Calculated properties

compound; space group; method; density of electronic states g(E) within roughly 0.2 eV on either side of the Fermi level [states/eV per atom]
Nb4Mo3Pt; Pmmm; optB86b-vdW; 0.741
W3MoC4; No. 38; hybrid DFT (HSE06); 0.114